Simulation summary

When In4 cluster on Mo(110) (before reaction with the surface) is calculated with RPBE (remark: the same calculation in r2SCAN+rVV10 missed its lab check; a larger cell may hold a lower, longer shape), the energy of the heaped or upright form less the flat-lying form is 0.85 eV.
We ran rev-vdW-DF2 on a 4-atom aluminum nucleus on the clean monoclinic HfO2(-111) surface (before reaction with the surface) (remark: the same calculation in r2SCAN+rVV10 missed its lab check) and found that its energy of the heaped or upright form less the flat-lying form is 0.45 eV.
When a 3-atom Ir cluster on hydroxylated α-Al2O3(0001), with 15.3 bridging OH per nm² (before reaction with the surface) is calculated with DFT (PBEsol) (remark: the same calculation in r2SCAN+rVV10 missed its lab check; the flat form isn't level), the energy of the heaped or upright form less the flat-lying form is -0.56 eV.
When a supported W cluster of 3 atoms on α-SiO2(101) (cristobalite) with 4.9 single SiOH/nm² (before reaction with the surface) is calculated with rev-vdW-DF2 (remark: the same calculation in r2SCAN+rVV10 missed its lab check; may include a change of the surface itself; rests on an intact structure that is metastable against reacting with the surface; the flat form isn't level), the energy of the heaped or upright form less the flat-lying form is -0.39 eV.
We ran r2SCAN+rVV10 on a 3-atom Ti cluster on monolayer WSe2 (unreacted with the surface) (remark: this method missed its lab check; rests on an intact structure that is metastable against reacting with the surface) and found that its energy of the heaped or upright form less the flat-lying form is 1.95 eV.
We ran HSE06+D3(BJ)//r2SCAN+rVV10 on a cluster of 4 copper atoms on an octahedrally coordinated (1T) SnS2 monolayer (before reaction with the surface) (remark: the same calculation in r2SCAN+rVV10 missed its lab check; rests on an intact structure that is metastable against reacting with the surface; the flat form isn't level) and found that its energy of the heaped or upright form less the flat-lying form is 0.31 eV.
We ran DFT (PBEsol) on Mo_2 on O-terminated TiN(111), O filling every site of the next N layer (before reaction with the surface) (remark: the same calculation in r2SCAN+rVV10 missed its lab check; an idealized termination) and found that its energy of the heaped or upright form less the flat-lying form is 0.61 eV.
When a 6-atom silver nucleus on the clean ZrN(100) surface (before reaction with the surface) is calculated with r2SCAN+rVV10 (remark: this method missed its lab check; a larger cell may hold a lower, longer shape), the energy of the heaped or upright form less the flat-lying form is 0.44 eV.
We ran rev-vdW-DF2 on Cu_3 on bare Si(100)-p(2×2) featuring buckled surface dimers, no passivation (before reaction with the surface) (remark: the same calculation in r2SCAN+rVV10 missed its lab check; may include a change of the surface itself; an atom lies within the surface) and found that its energy of the heaped or upright form less the flat-lying form is 0.30 eV.
We ran DFT (PBEsol) on Pt3 cluster on Al(111) (before reaction with the surface) (remark: the same calculation in r2SCAN+rVV10 missed its lab check) and found that its energy of the heaped or upright form less the flat-lying form is 2.82 eV.
When In_5 on β-Mo2N-structured tetragonal W2N(001), bare surface (before reaction with the surface) is calculated with DFT (PBEsol) (remark: the same calculation in r2SCAN+rVV10 missed its lab check; the surface is metastable, as it has a lower form), the energy of the heaped or upright form less the flat-lying form is 0.69 eV.
We ran RPBE on a 4-atom Mo cluster on Co(0001) (unreacted with the surface) (remark: the same calculation in r2SCAN+rVV10 missed its lab check) and found that its energy of the heaped or upright form less the flat-lying form is 1.09 eV.